Calculated properties

Compound, Space group, Functional, Narrowing of HSE06's band gap by spin-orbit coupling [eV]
HfZr2Sn4Sb2, C2, HSE06 with spin-orbit coupling, 0.00